First-principles data

- Sc<sub>3</sub>C (R-3m, no. 166): DFT-r2SCAN current spin polarization P (majority minus minority) 0.00 %, minimum directional plasma frequency 0.61 eV, highest Drude plasma frequency along any direction 2.41 eV, resistivity–mean free path product 27.1 10⁻¹⁶ Ω m², best-axis resistivity scaling figure of merit ρ<sub>0</sub> × λ 18.7 10⁻¹⁶ Ω m², ρλ along the worst axis 250.0 10⁻¹⁶ Ω m²
- VPd (P4/mmm, no. 123): DFT-r2SCAN current spin polarization P (majority minus minority) 0.00 %, minimum directional plasma frequency 4.49 eV, highest Drude plasma frequency along any direction 4.56 eV, resistivity–mean free path product 8.4 10⁻¹⁶ Ω m², best-axis resistivity scaling figure of merit ρ<sub>0</sub> × λ 8.2 10⁻¹⁶ Ω m², ρλ along the worst axis 8.8 10⁻¹⁶ Ω m²
- NaHf3N4 (Pm-3m): DFT-r2SCAN current spin polarization P (majority minus minority) 0.00 %, minimum directional plasma frequency 5.20 eV, highest Drude plasma frequency along any direction 5.20 eV, resistivity–mean free path product 18.2 10⁻¹⁶ Ω m², best-axis resistivity scaling figure of merit ρ<sub>0</sub> × λ 18.2 10⁻¹⁶ Ω m², ρλ along the worst axis 18.2 10⁻¹⁶ Ω m²
- eta2-CuAl (C2/m): DFT-r2SCAN current spin polarization P (majority minus minority) 0.00 %, minimum directional plasma frequency 5.78 eV, highest Drude plasma frequency along any direction 7.15 eV, resistivity–mean free path product 12.4 10⁻¹⁶ Ω m², best-axis resistivity scaling figure of merit ρ<sub>0</sub> × λ 11.0 10⁻¹⁶ Ω m², ρλ along the worst axis 16.2 10⁻¹⁶ Ω m²
- MAX-phase Mo<sub>2</sub>GaC: DFT-r2SCAN current spin polarization P (majority minus minority) 0.00 %, minimum directional plasma frequency 3.82 eV, highest Drude plasma frequency along any direction 5.85 eV, resistivity–mean free path product 9.3 10⁻¹⁶ Ω m², best-axis resistivity scaling figure of merit ρ<sub>0</sub> × λ 7.7 10⁻¹⁶ Ω m², ρλ along the worst axis 16.2 10⁻¹⁶ Ω m²
- MgTi3N4 (Pm-3m): DFT-r2SCAN current spin polarization P (majority minus minority) 0.00 %, minimum directional plasma frequency 5.61 eV, highest Drude plasma frequency along any direction 5.61 eV, resistivity–mean free path product 11.0 10⁻¹⁶ Ω m², best-axis resistivity scaling figure of merit ρ<sub>0</sub> × λ 11.0 10⁻¹⁶ Ω m², ρλ along the worst axis 11.0 10⁻¹⁶ Ω m²
- Ir2Ge3 (R-3c): DFT-r2SCAN current spin polarization P (majority minus minority) 0.00 %, minimum directional plasma frequency 2.66 eV, highest Drude plasma frequency along any direction 3.64 eV, resistivity–mean free path product 17.9 10⁻¹⁶ Ω m², best-axis resistivity scaling figure of merit ρ<sub>0</sub> × λ 16.2 10⁻¹⁶ Ω m², ρλ along the worst axis 22.4 10⁻¹⁶ Ω m²
- Li<sub>3</sub>MgGe (R3m, no. 160): r2SCAN+rVV10 current spin polarization P (majority minus minority) 0.00 %, √⟨v_F²⟩ 8.13 10⁵ m/s, minimum directional plasma frequency 4.33 eV, resistivity–mean free path product 20.9 10⁻¹⁶ Ω m², best-axis resistivity scaling figure of merit ρ<sub>0</sub> × λ 18.4 10⁻¹⁶ Ω m², ρλ along the worst axis 22.5 10⁻¹⁶ Ω m²
- V<sub>2</sub>MoRu (Fm-3m, no. 225): DFT-r2SCAN current spin polarization P (majority minus minority) 0.00 %, minimum directional plasma frequency 3.91 eV, highest Drude plasma frequency along any direction 3.91 eV, resistivity–mean free path product 16.8 10⁻¹⁶ Ω m², best-axis resistivity scaling figure of merit ρ<sub>0</sub> × λ 16.8 10⁻¹⁶ Ω m², ρλ along the worst axis 16.8 10⁻¹⁶ Ω m²
- TiRu6P4 (P-6m2): DFT-r2SCAN current spin polarization P (majority minus minority) 0.00 %, minimum directional plasma frequency 1.76 eV, highest Drude plasma frequency along any direction 3.99 eV, resistivity–mean free path product 22.8 10⁻¹⁶ Ω m², best-axis resistivity scaling figure of merit ρ<sub>0</sub> × λ 11.0 10⁻¹⁶ Ω m², ρλ along the worst axis 49.0 10⁻¹⁶ Ω m²
- AgIn<sub>2</sub>Se<sub>4</sub> (I-4, no. 82): r2SCAN+rVV10 current spin polarization P (majority minus minority) 0.00 %, √⟨v_F²⟩ 2.85 10⁵ m/s, minimum directional plasma frequency 2.39 eV, resistivity–mean free path product 24.9 10⁻¹⁶ Ω m², best-axis resistivity scaling figure of merit ρ<sub>0</sub> × λ 23.6 10⁻¹⁶ Ω m², ρλ along the worst axis 25.7 10⁻¹⁶ Ω m²
- Lu<sub>2</sub>AsTe (R-3m, no. 166): DFT-r2SCAN current spin polarization P (majority minus minority) 0.00 %, minimum directional plasma frequency 3.12 eV, highest Drude plasma frequency along any direction 4.59 eV, resistivity–mean free path product 20.0 10⁻¹⁶ Ω m², best-axis resistivity scaling figure of merit ρ<sub>0</sub> × λ 16.5 10⁻¹⁶ Ω m², ρλ along the worst axis 34.8 10⁻¹⁶ Ω m²
- Y<sub>2</sub>CoAl<sub>8</sub> (P4/mmm, no. 123): DFT-r2SCAN current spin polarization P (majority minus minority) 0.00 %, minimum directional plasma frequency 2.74 eV, highest Drude plasma frequency along any direction 5.16 eV, resistivity–mean free path product 17.7 10⁻¹⁶ Ω m², best-axis resistivity scaling figure of merit ρ<sub>0</sub> × λ 13.8 10⁻¹⁶ Ω m², ρλ along the worst axis 40.3 10⁻¹⁶ Ω m²
- RhBi<sub>2</sub> (P-1, no. 2): r2SCAN+D4 current spin polarization P (majority minus minority) 0.00 %, √⟨v_F²⟩ 4.37 10⁵ m/s, minimum directional plasma frequency 1.43 eV, plasma frequency along the direction where it is highest 2.29 eV, resistivity–mean free path product 70.3 10⁻¹⁶ Ω m², best-axis resistivity scaling figure of merit ρ<sub>0</sub> × λ 55.1 10⁻¹⁶ Ω m²
- InTaS<sub>2</sub> (P-6m2, no. 187): DFT-r2SCAN current spin polarization P (majority minus minority) 0.00 %, minimum directional plasma frequency 2.86 eV, highest Drude plasma frequency along any direction 4.04 eV, resistivity–mean free path product 21.9 10⁻¹⁶ Ω m², best-axis resistivity scaling figure of merit ρ<sub>0</sub> × λ 18.1 10⁻¹⁶ Ω m², ρλ along the worst axis 38.0 10⁻¹⁶ Ω m²
- Ba8Ta7O24 (P3m1): DFT-r2SCAN current spin polarization P (majority minus minority) 0.00 %, minimum directional plasma frequency 0.04 eV, highest Drude plasma frequency along any direction 1.37 eV, resistivity–mean free path product 108.7 10⁻¹⁶ Ω m², best-axis resistivity scaling figure of merit ρ<sub>0</sub> × λ 72.6 10⁻¹⁶ Ω m², √⟨v_F²⟩ 2.49 10⁵ m/s